r2SCAN gives the (101) surface of CoSn4 [P4/nbm] (8.3 Å film) a mean nearest-neighbour distance of 2.565 Å, a film thickness (nucleus to nucleus) of 6.842 Å and a shortest interatomic distance of 2.508 Å.
HSEsol predicts that the Pt(La)⁰ defect in rhombohedral LaPt₄Zn₂Al [R3̄m, No. 166] (32-atom cell) has a N(E) within ~0.4 eV of EF of 0.340 states/eV per atom.
PET-MAD-S 1.6 (machine-learned potential) gives the Ga(Ge) defect (site 1 of 3) in orthorhombic Sr₂PdNi₃Ge₄ [C222, No. 21] (1 in 12) an energy of substitution of 0.12 eV.
HISS gives the (112̄0) hexagonal La₂LuScO₆ surface [P6̄m2, No. 187] (3.8 Å film) a valence band maximum below the vacuum level of 6.52 eV.
r2SCAN predicts that the (112̄0) PbSb2O6-type MnSb₂O₆ surface (7.8 Å film) has a magnetic moment of 0.56 μ_B/atom.
HISS gives the (110) tetragonal Hf₂Ru surface [P4/mmm, No. 123] (6.8 Å film) (remark: doubtful: it includes the strain energy of another functional's geometry) a surface energy γ of 2.30 J/m^2.
PET-OMat-S (machine-learned potential) gives the (10-10) surface of Hf2Mn3Fe [P63/mmc] (8.3 Å film) a surface energy γ of 2.31 J/m^2.
r2SCAN+SOC gives a neutral Te vacancy (site 1 of 2) in Y8ZnP3Te4 [R-3m] (32-atom cell, from the pure elements) (remark: doubtful: it includes the strain energy of another functional's geometry) an E_form of 4.48 eV.